Calculated properties

| Crystal | System | Functional | Remark | Result |
|---|---|---|---|---|
| Ga vacancy near the Al2O3/As-terminated In0.5Ga0.5As(001) interface | in the In0.5Ga0.5As, 5.4 Å away from interface 1 with Al2O3, top (001) face, arsenic termination | HSE06 | one site in one model; one charge is only metastable; this method missed its lab check | energy of the -1/-2 transition level relative to the valence-band edge of In0.5Ga0.5As 0.60 eV |
| bare β-Si3N4(0001) | reacted NF3 (split into N (on N) and 3 × F (on Si)), coverage 0.67 per nm² | r2SCAN on r2SCAN+rVV10 geometries | the surface is metastable, as it has a lower form; other products may be lower | adsorbate-induced VL shift vs. the surface before adsorption 0.33 eV |
| fluorinated bixbyite Y2O3(111), with 3.1 bridging F per nm², after adsorbing 3.1 HF per nm² | removal of one surface atom as H2O(g), 1.94 nm² cell | HSE06//r2SCAN+rVV10 | not checked against measurements; a rebuilt layer, which a real surface needn't reach; an upper bound | minimum removal energy over the sites sampled, any ligands coming from the surface 1.45 eV |
| a-Ga-Zn-O (cation ratio Ga:Zn = 1:2) | O atom (bonded to 1 Ga and 3 Zn; to 1 Ga and 2 Zn without the defect; 2.70 Å from the defect) at interstitial H (charge -1; as a hydroxyl; nearest metals Zn at 2.2 Å, Zn at 2.4 Å, Zn at 2.4 Å, Zn at 2.5 Å and Zn at 2.6 Å) | r2SCAN | such values missed their lab check; a learned potential made the glass; metals trap two of the electrons, and in HSE06 such forms are almost never as stable as charge +1; includes a lasting rearrangement of the glass | ¹⁷O quadrupolar coupling constant C_Q -3.12 MHz; quadrupolar asymmetry 0.64 |
| PH* + * → H* + P* on Al-terminated Ni2Al3(10-11), with * a surface site | - | optB88-vdW//rev-vdW-DF2 | the same calculation in rev-vdW-DF2 missed its lab check | activation energy from the adsorbed reactant 0.27 eV |
| clean AlN(10-10) slab | reaction B(C2H5)3(g) → B(C2H5)2* + C2H5* (dissociative adsorption; B(C2H5)2 goes to the N atom and C2H5 to the Al atom) at two top atoms that face each other across a trough (bare Al and bare N), simulation cell of area 1.23 nm² | r2SCAN+rVV10 | - | saddle-point distance R(B···N) of the bond formed in the reaction 1.55 Å; saddle-point distance R(C···Al) of the bond formed in the reaction 2.14 Å; saddle-point distance R(B···C) of the bond broken in the reaction 2.21 Å; lower bound on the imaginary barrier frequency ω‡ 234 cm^-1 |
| an adlayer of atomic N on Si/Ti-terminated Ti5Si3(0001) | 1.44 nm² cell | optB88-vdW//rev-vdW-DF2 | not checked against measurements; the surface itself rearranges; the program warned about an electronic state | average formation energy per adsorbate with respect to N2 gas, 6.3 adsorbates/nm² -2.49 eV; average formation energy per adsorbate with respect to N2 gas, 9.0 adsorbates/nm² -2.09 eV; average formation energy per adsorbate with respect to N2 gas, 12.5 adsorbates/nm² -1.87 eV |
| aqueous scission of the scandium–nitrogen bond in ScF2(H2O)-NHSc(OH)2(H2O) (a molecular model for ScN) by HF in the presence of H3O⁺ | route starting with metal binding of the new group, in 1 M pre-associated etchant with 3 extra explicit solvent waters | PBE0-D3(BJ)/SMD//B3LYP-D4 | this method missed its lab check; includes the metal's uptake of water; the metal may hold too few waters; forms with a further bridge, which can be much lower, were left out | Gibbs energy change ΔG for forming the prereaction complex from the separated reactants at 25 °C -136.2 kJ/mol; first transition-state free energy referenced to the reactants at infinite separation (scandium–fluorine bond formation, 25 °C) -112.6 kJ/mol; relative Gibbs energy ΔG of the intermediate (bond uncleaved, incoming non-water group bound to the metal, 25 °C, separated reactants as zero) -159.2 kJ/mol; relative Gibbs energy of TS2 (Sc-N cleavage and H transfer, 25 °C, separated reactants = 0) -110.5 kJ/mol; Gibbs energy ΔG of the post-reactive complex relative to the reactants at infinite separation (25 °C) -231.4 kJ/mol |
| a-In-Zn-O (cation ratio In:Zn = 2:1) | In atom (bonded to 5 O at 2.08 to 2.18 Å), quenched structure 6, no defects | r2SCAN | such values missed their lab check, which had only other elements; a learned potential made the glass | C_Q (e²qQ/h) of ¹¹⁵In -136 MHz; quadrupolar asymmetry 0.84 |
| bare monoclinic ZrO2(-111) | N atom (bonded to H, N and C) of intact adsorbed benzotriazole, coverage 0.75 per nm² | HSE06 ΔSCF on r2SCAN+rVV10 geometries | not checked against measurements | core-level N 1s binding-energy shift (relative to N bonded to H, C and N in gaseous benzotriazole) 0.64 eV |
| amorphous In-Ga-Zn-O (In:Ga:Zn = 1:3:6) | O atom (neighbours Zn at 1.95 Å (which has 4 O), In at 2.11 Å (6 O), In at 2.13 Å (5 O)), quenched structure 7, no defects | r2SCAN ΔSCF | not checked against measurements; a learned potential made the glass | O 1s XPS binding energy shift vs. the mean over O atoms in the defect-free film -1.23 eV |
| (10-14) NiCl2 | ligand transfer Cl* + HBr → Br* + HCl, which hands Br to a top Ni atom (originally bonded to 5 Cl), cell area 1.44 nm² | rev-vdW-DF2//r2SCAN+rVV10 | r2SCAN+rVV10 missed its lab check on barriers; the saddle may be that of another motion | ΔE‡ relative to the adsorbed state 1.15 eV; transition state energy with respect to the separated reactants 0.82 eV; E_a,rev (from the adsorbed products) 0.18 eV |
| bulk Ge (Fd-3m) containing Cd_Ge defects at a site fraction of 1.56% (6.8×10²⁰ cm⁻³) | neutral dopants in a periodic supercell, undoped r2SCAN lattice parameters, without SOC, CBM taken at L | r2SCAN | not checked against measurements | E_VBM − E_F of the pure host at equal hole concentration with a homogeneous compensating background charge 0.491 eV |
| atomic H on Al(CH3)-precovered (4.9 nm⁻²) Al/Ni-terminated NiAl(110) | A = 1.64 nm² | optB88-vdW//rev-vdW-DF2 | the same calculation in rev-vdW-DF2 missed its lab check on clean surfaces | formation energy w.r.t. H2 gas -0.15 eV |
| an adlayer of CH3O on Al-terminated D023-ZrAl3(110) | 1.47 nm² cell | r2SCAN+rVV10//rev-vdW-DF2 | not checked against measurements | adlayer formation energy per adsorbate at 0.7 nm⁻², from CH4(g), H2O(g) and H2(g) -0.65 eV; adlayer formation energy per adsorbate at 2.7 nm⁻², from CH4(g), H2O(g) and H2(g) -0.58 eV; adlayer formation energy per adsorbate at 4.1 nm⁻², from CH4(g), H2O(g) and H2(g) -0.46 eV; adlayer formation energy per adsorbate at 5.4 nm⁻², from CH4(g), H2O(g) and H2(g) -0.36 eV |
| bare (111) slab of bixbyite-phase In2O3 | C atom (bonded to 3 F and C; one of 2 alike) of intact adsorbed hexafluoroacetylacetone (enol), θ = 0.56 nm⁻² | PBEsol ΔSCF on r2SCAN+rVV10 geometries | not checked against measurements | C 1s core-level shift relative to C bonded to 3 F and C in gas-phase Hhfac, averaged over 2 such atoms -1.94 eV |